## Na3AgO2 (Ibam)
DFT-r2SCAN results
high-frequency dielectric constant ε∞: 3.74
ε0 − ε∞: 3.18
index of refraction: 1.93
birefringence Δn: 0.126
sub-gap reflectivity R: 0.101
electronic polarisability: 9.87 Å³ per formula unit

## GdNi2O4 (Fd-3m, #227)
DFT-r2SCAN results
formation energy from the elements: -1.90 eV atom⁻¹

## C10H6CoN6NaO8 (P-1, #2)
r²SCAN+rVV10 results
rms vibrational amplitude of C in the a direction at 298 K: 0.139 Å
b-axis RMS displacement of C at 298 K: 0.141 Å
298 K rms displacement ⟨u_c²⟩^(1/2) of carbon atoms: 0.132 Å
rms vibrational amplitude of O in the a direction at 298 K: 0.159 Å
b-axis RMS displacement of O at 298 K: 0.164 Å
298 K rms displacement ⟨u_c²⟩^(1/2) of oxygen atoms: 0.144 Å

## InGeS3 (C2/m, #12), at 300 K
r²SCAN+rVV10 results
phonon frequency at 50% of cumulative κ_lat (grain size 100 nm): 78 1/cm
phonon frequency at 90% of cumulative κ_lat (grain size 100 nm): 189 1/cm

## ZnIn2VO6 (P1, #1), at 300 K
r²SCAN+U results
κL along a: 5.8 W m-1 K-1
κph ∥ b: 6.0 W m-1 K-1
c-axis phonon thermal conductivity kph: 5.8 W m-1 K-1

## Ba(ClO3)2·H2O (C2/c, #15), holes in the valence band
HSE06 + spin-orbit coupling results
remark: The holes are so heavy that they may hop rather than move in bands, which the calculation assumes
(PF/τ)_max (300 K): 10 ×10¹⁰ W/(m K² s)
(PF/τ)_max (600 K): 10 ×10¹⁰ W/(m K² s)
(PF/τ)_max (900 K): 9.5 ×10¹⁰ W/(m K² s)

## BaGe2As2 (P42mc, #105), n-type conduction
r²SCAN + spin-orbit coupling results
remark: The undoped crystal's own electrons and holes change the coefficient by 10 μV/K or more up to 10¹⁸ per cm³ at 600 K and up to 10¹⁹ at 900 K, and the second set's often at heavier doping and lower temperature too. Those values hang on the gap, and on giving electrons and holes the same relaxation time. r2SCAN usually makes a gap too narrow. HSE06 gives these bands a gap of 0.69 eV
thermopower S with 1e+18 carriers/cm³ at 900 K: -74 μV K⁻¹
thermopower S with 1e+19 carriers/cm³ at 900 K: -314 μV K⁻¹
thermopower S with 1e+20 carriers/cm³ at 900 K: -244 μV K⁻¹
thermopower S with 1e+21 carriers/cm³ at 900 K: -86 μV K⁻¹

## K2Cd(N3)4 (C2/m), holes
r²SCAN + spin-orbit coupling results
(PF/τ)_max (300 K): 15 ×10¹⁰ W/(m K² s)
(PF/τ)_max (600 K): 22 ×10¹⁰ W/(m K² s)
(PF/τ)_max (900 K): 24 ×10¹⁰ W/(m K² s)

## tetragonal CsPb2Cl5 (I4/mcm, #140)
r²SCAN+rVV10 results
one-dimensional r.m.s. amplitude of vibration of cesium atoms at 298 K: 0.152 Å
one-dimensional r.m.s. amplitude of vibration of lead atoms at 298 K: 0.148 Å
one-dimensional r.m.s. amplitude of vibration of chlorine atoms at 298 K: 0.147 Å

## BaHf(BO3)2 (R-3c, #167)
DFT-r2SCAN results
high-frequency dielectric constant ε∞: 3.19
ε0 − ε∞: 8.65
index of refraction: 1.79
birefringence Δn: 0.129
sub-gap reflectivity R: 0.080
electronic polarisability: 13.1 Å³ per formula unit

## SrGeOSe2 (P212121, #19)
DFT-r2SCAN results
remark: signs depend on the cell's orientation
r63 Pockels coefficient: 1.01 pm/V
r41 Pockels coefficient: 0.88 pm/V
r52 Pockels coefficient: 0.37 pm/V

## Y4N2S3 (C2/m), at 600 K
DFT-r2SCAN results
median free path of the heat carriers: 26 nm
median group velocity vg of the heat carriers: 3.0 km s⁻¹
thermal-conductivity-weighted median phonon lifetime: 8.1 ps

## calcite CaCO3 (R-3c)
DFT-r2SCAN results
nearest-neighbour C–O distance: 1.29 Å
nearest-neighbour Ca–O distance: 2.36 Å

## HoBi2O4Cl (P4/mmm, #123), n-type conduction
r²SCAN + spin-orbit coupling results
thermopower S with 1e+18 carriers/cm³ at 300 K: -347 μV K⁻¹
thermopower S with 1e+19 carriers/cm³ at 300 K: -163 μV K⁻¹
thermopower S with 1e+20 carriers/cm³ at 300 K: -47 μV K⁻¹

## GaSbS3 (Pnma, #62), n-type conduction
r²SCAN + spin-orbit coupling results
thermopower S with 1e+18 carriers/cm³ at 300 K: -453 μV K⁻¹
thermopower S with 1e+19 carriers/cm³ at 300 K: -259 μV K⁻¹
thermopower S with 1e+20 carriers/cm³ at 300 K: -99 μV K⁻¹
thermopower S with 1e+21 carriers/cm³ at 300 K: -30 μV K⁻¹

## K4UO5 (P-1, #2), n-type conduction
r²SCAN + spin-orbit coupling results
remark: The electrons are so heavy that they may hop rather than move in bands, which the calculation assumes
(PF/τ)_max (300 K): 0.19 ×10¹⁰ W/(m K² s)
(PF/τ)_max (600 K): 0.10 ×10¹⁰ W/(m K² s)
(PF/τ)_max (900 K): 0.073 ×10¹⁰ W/(m K² s)

## AlB2-type niobium diboride (P6/mmm, #191)
DFT-r2SCAN results
remark: without LO-TO splitting
maximum zone-center phonon frequency (no LO-TO splitting): 801 1/cm

## Pd5ZnSe (P4/mmm, #123)
DFT-r2SCAN results
per cent change in a-axis length for a unit-cell volume change of 1 per cent: 0.33
axial strain εc (%) at a volume strain of 1%: 0.33

## Ba2ErSbO6 (Fm-3m), at 300 K
DFT-r2SCAN results
cubic-to-harmonic force ratio in percent at classical thermal displacements: 14
percentage share of four-phonon interactions in the scattering of heat-conducting phonons: 19
percentage contribution of tunneling to thermal conductivity: 5

## NiMnTeS (R3m, #160), at 300 K
r²SCAN+rVV10 results
remark: metallic, and in good metals electrons carry most of the heat; the lattice part leaves out scattering by electrons, so may be too high
phonon thermal conductivity (κph): 3.5 W m-1 K-1
lattice thermal conductivity κ_pure of isotopically pure material: 3.5 W m-1 K-1
lattice thermal conductivity of a polycrystal with 100 nm grains: 2.3 W m-1 K-1
lattice thermal diffusivity: 1.8 mm²/s
isochoric heat capacity per unit volume: 1.88 MJ/(m³ K)
heat-capacity-weighted anharmonic phonon linewidth as a percentage of frequency: 2.6

## LiGe (I41/a, #88)
r²SCAN + spin-orbit coupling results
remark: The undoped crystal's own electrons and holes change the coefficient by 10 μV/K or more up to 10²⁰ per cm³ at 300 K, up to 10²⁰ at 600 K and up to 10²⁰ at 900 K, and the second set's often at heavier doping and lower temperature too. Those values, of which some even have their sign reversed, hang on the overlap, and on giving electrons and holes the same relaxation time. r2SCAN can close a real gap. HSE06 gives these bands no gap
undoped Seebeck coefficient at 300 K: -3 μV K⁻¹
undoped Seebeck coefficient at 600 K: -3 μV K⁻¹
undoped Seebeck coefficient at 900 K: 2 μV K⁻¹

## Mg14ZnMnO16 (Pmmm), at 600 K
r²SCAN+U results
κL along a: 12 W m-1 K-1
κph ∥ b: 12 W m-1 K-1
c-axis phonon thermal conductivity kph: 11 W m-1 K-1

## BiFeO4 (I41md, #109), at 300 K
r²SCAN+U results
intragrain lattice thermal conductivity along a for a grain size of 100 nm: 6.5 W m-1 K-1
b-axis κph within one 100 nm crystallite: 6.5 W m-1 K-1
lattice contribution to the thermal conductivity along c within one grain of size 100 nm: 7.1 W m-1 K-1

## Y5Co2O12 (P1, #1)
r²SCAN+U results
nearest-neighbour Co–O distance: 1.80 Å
nearest-neighbour Y–O distance: 2.26 Å